Simulation summary

Li2NiO3 in C2/m, No. 12
functional: r²SCAN+U
rms displacement along one axis at 0 K (Li): 0.083 Å
rms displacement along one axis at 0 K (Ni): 0.032 Å
rms displacement along one axis at 0 K (O): 0.051 Å

Mg3HgS4 in P-43m
functional: r²SCAN
rms displacement along one axis at 0 K (Mg): 0.060 Å
rms displacement along one axis at 0 K (Hg): 0.044 Å
rms displacement along one axis at 0 K (S): 0.054 Å

ThPd2Si2 in I4/mmm, No. 139
functional: r²SCAN
rms displacement along one axis at 0 K (Th): 0.029 Å
rms displacement along one axis at 0 K (Pd): 0.039 Å
rms displacement along one axis at 0 K (Si): 0.049 Å

C-type Tm2Si2O7
functional: r²SCAN
rms displacement along one axis at 0 K (Tm): 0.030 Å
rms displacement along one axis at 0 K (Si): 0.039 Å
rms displacement along one axis at 0 K (O): 0.056 Å

MoAl5 in P6_322, No. 182
functional: r²SCAN
rms displacement along one axis at 0 K (Mo): 0.032 Å
rms displacement along one axis at 0 K (Al): 0.050 Å

ilmenite-type NaMnCl3
functional: r²SCAN+U
rms displacement along one axis at 0 K (Na): 0.075 Å
rms displacement along one axis at 0 K (Mn): 0.053 Å
rms displacement along one axis at 0 K (Cl): 0.062 Å

BiGaAl2S6 in C2/c
functional: r²SCAN+rVV10
rms displacement along one axis at 0 K (Bi): 0.040 Å
rms displacement along one axis at 0 K (Ga): 0.047 Å
rms displacement along one axis at 0 K (Al): 0.057 Å
rms displacement along one axis at 0 K (S): 0.057 Å

PrRh2Ge2 in I4/mmm
functional: r²SCAN
rms displacement along one axis at 0 K (Pr): 0.035 Å
rms displacement along one axis at 0 K (Rh): 0.034 Å
rms displacement along one axis at 0 K (Ge): 0.038 Å

Ta2AlC MAX phase in P63/mmc
functional: r²SCAN
rms displacement along one axis at 0 K (Ta): 0.026 Å
rms displacement along one axis at 0 K (Al): 0.051 Å
rms displacement along one axis at 0 K (C): 0.048 Å

orthorhombic perovskite LaCrO3
functional: r²SCAN+U
rms displacement along one axis at 0 K (La): 0.033 Å
rms displacement along one axis at 0 K (Cr): 0.034 Å
rms displacement along one axis at 0 K (O): 0.056 Å

KMgAs in P4/nmm, No. 129
functional: r²SCAN+rVV10
rms displacement along one axis at 0 K (K): 0.064 Å
rms displacement along one axis at 0 K (Mg): 0.058 Å
rms displacement along one axis at 0 K (As): 0.044 Å

AgAlTeS in Cc
functional: r²SCAN+rVV10
rms displacement along one axis at 0 K (Ag): 0.054 Å
rms displacement along one axis at 0 K (Al): 0.054 Å
rms displacement along one axis at 0 K (Te): 0.041 Å
rms displacement along one axis at 0 K (S): 0.054 Å

Lu3(SeO3)4F in P63
functional: r²SCAN
rms displacement along one axis at 0 K (Lu): 0.033 Å
rms displacement along one axis at 0 K (Se): 0.038 Å
rms displacement along one axis at 0 K (O): 0.062 Å
rms displacement along one axis at 0 K (F): 0.059 Å

AgZn2AlSe4 in I-42m, No. 121
functional: r²SCAN
rms displacement along one axis at 0 K (Ag): 0.052 Å
rms displacement along one axis at 0 K (Zn): 0.050 Å
rms displacement along one axis at 0 K (Al): 0.052 Å
rms displacement along one axis at 0 K (Se): 0.043 Å

cubic perovskite RbMgF3
functional: r²SCAN
rms displacement along one axis at 0 K (Rb): 0.043 Å
rms displacement along one axis at 0 K (Mg): 0.050 Å
rms displacement along one axis at 0 K (F): 0.061 Å

Y2Mo2O7 in I4_1/a, No. 88
functional: r²SCAN+U
rms displacement along one axis at 0 K (Y): 0.039 Å
rms displacement along one axis at 0 K (Mo): 0.031 Å
rms displacement along one axis at 0 K (O): 0.056 Å

Ba2MgP2 in Ibam
functional: r²SCAN+rVV10
rms displacement along one axis at 0 K (Ba): 0.043 Å
rms displacement along one axis at 0 K (Mg): 0.057 Å
rms displacement along one axis at 0 K (P): 0.057 Å

Ca3BCNCl2 in Pnma, No. 62
functional: r²SCAN
rms displacement along one axis at 0 K (Ca): 0.051 Å
rms displacement along one axis at 0 K (B): 0.059 Å
rms displacement along one axis at 0 K (C): 0.062 Å
rms displacement along one axis at 0 K (N): 0.063 Å
rms displacement along one axis at 0 K (Cl): 0.057 Å

alpha-NbPd3
functional: r²SCAN
rms displacement along one axis at 0 K (Nb): 0.035 Å
rms displacement along one axis at 0 K (Pd): 0.034 Å

InGaIrO6 in P-31c, No. 163
functional: r²SCAN
rms displacement along one axis at 0 K (In): 0.033 Å
rms displacement along one axis at 0 K (Ga): 0.037 Å
rms displacement along one axis at 0 K (Ir): 0.025 Å
rms displacement along one axis at 0 K (O): 0.053 Å

Y(CN2)F in P2_1/m, No. 11
functional: r²SCAN
rms displacement along one axis at 0 K (Y): 0.036 Å
rms displacement along one axis at 0 K (C): 0.055 Å
rms displacement along one axis at 0 K (N): 0.060 Å
rms displacement along one axis at 0 K (F): 0.059 Å

KZn4SbO7 in P6_3mc, No. 186
functional: r²SCAN
rms displacement along one axis at 0 K (K): 0.063 Å
rms displacement along one axis at 0 K (Zn): 0.042 Å
rms displacement along one axis at 0 K (Sb): 0.029 Å
rms displacement along one axis at 0 K (O): 0.058 Å

inverse trirutile Cr2WO6 in P4_2/mnm, No. 136
functional: r²SCAN+U
rms displacement along one axis at 0 K (Cr): 0.035 Å
rms displacement along one axis at 0 K (W): 0.026 Å
rms displacement along one axis at 0 K (O): 0.051 Å

CrS2 in R3m
functional: r²SCAN+rVV10
rms displacement along one axis at 0 K (Cr): 0.039 Å
rms displacement along one axis at 0 K (S): 0.047 Å

MgSiAsP in Cc, No. 9
functional: r²SCAN
rms displacement along one axis at 0 K (Mg): 0.061 Å
rms displacement along one axis at 0 K (Si): 0.049 Å
rms displacement along one axis at 0 K (As): 0.043 Å
rms displacement along one axis at 0 K (P): 0.050 Å

ordered Cd0.75Zn0.25Te in I-42m, No. 121
functional: r²SCAN+rVV10
rms displacement along one axis at 0 K (Cd): 0.048 Å
rms displacement along one axis at 0 K (Zn): 0.052 Å
rms displacement along one axis at 0 K (Te): 0.042 Å

SrCr2P2 in I4/mmm, No. 139
functional: r²SCAN
rms displacement along one axis at 0 K (Sr): 0.044 Å
rms displacement along one axis at 0 K (Cr): 0.044 Å
rms displacement along one axis at 0 K (P): 0.050 Å

B-type AlP3O9
functional: r²SCAN
rms displacement along one axis at 0 K (Al): 0.044 Å
rms displacement along one axis at 0 K (P): 0.040 Å
rms displacement along one axis at 0 K (O): 0.058 Å

AsPO5 in P2_12_12_1, No. 19
functional: r²SCAN
rms displacement along one axis at 0 K (As): 0.031 Å
rms displacement along one axis at 0 K (P): 0.037 Å
rms displacement along one axis at 0 K (O): 0.053 Å

LiP5 in Pna2_1, No. 33
functional: r²SCAN
rms displacement along one axis at 0 K (Li): 0.124 Å
rms displacement along one axis at 0 K (P): 0.052 Å

Dy2O2(CN2) in P-3m1
functional: r²SCAN
rms displacement along one axis at 0 K (Dy): 0.030 Å
rms displacement along one axis at 0 K (C): 0.057 Å
rms displacement along one axis at 0 K (O): 0.052 Å
rms displacement along one axis at 0 K (N): 0.063 Å

Ti3O3N2 in Cm, No. 8
functional: r²SCAN
rms displacement along one axis at 0 K (Ti): 0.039 Å
rms displacement along one axis at 0 K (O): 0.057 Å
rms displacement along one axis at 0 K (N): 0.051 Å